Simulation summary

[r²SCAN+rVV10] PtTaNbTe6 (space group Cm): volume = 27.4 Å³/atom
[r2SCAN] UIr2Ge2 (space group P4/nmm), (100) surface, 8.3 Å film (remark: not the ground state): calculated bandgap = 0.00 eV
[r²SCAN+SOC] orthorhombic LaSn (space group Cmcm), (001)-oriented surface, 13.2 Å thick film: work function Φ = 3.07 eV
[HSEsol] cubic ZnO (space group F-43m): calculated widest band gap in the vicinity of the Fermi level = 2.253 eV, calculated gap between the highest occupied and lowest unoccupied levels = 2.253 eV; vs lab value: band gap = 3.27 eV (zinc blende)
[HSE06] Ti2MoAl3, (100) film, about 8 Å thick (on the ordered crystal's own axes): electronic density of states near the Fermi level (within about 0.2 eV) = 0.343 states/eV per atom
[LDA] BaCuSe2, (001) film, about 9 Å thick (on the ordered crystal's own axes), with Te for the outermost Se: work function Φ = 5.44 eV
[r2SCAN] Zn5SSe2Te2 (space group I-4m2), (100) surface, 4.1 Å film: γ_surf = 0.31 J m-2
[PET-OMat-S (machine-learned potential)] orthorhombic VPd5 (space group Cmmm), (010)-oriented surface, 5.7 Å thick film: γ_surf = 1.40 J m-2
[rVV10] monoclinic SnMoS3Se (space group C2/m): calculated bandgap = 0.00 eV
[r2SCAN] CaAg2In (space group Fm-3m), (110) surface, 4.9 Å film: average nearest-neighbour interatomic distance = 2.893 Å, z_max − z_min of the slab's atomic positions = 3.108 Å, minimum nearest-neighbour distance = 2.850 Å
[HSE06] tetragonal MnCu4S5 (space group I-4), (100)-oriented surface, 8.1 Å thick film: work function Φ = 6.11 eV
[r2SCAN] monoclinic Ag7AuGa2Sb (space group Cm): volume = 17.8 Å³/atom